DFT results

formula	space group	theory	theoretical smallest direct band-gap energy Eg,dir [eV]
Nb2Co2GaSb	R3m	HSE06 hybrid DFT	1.29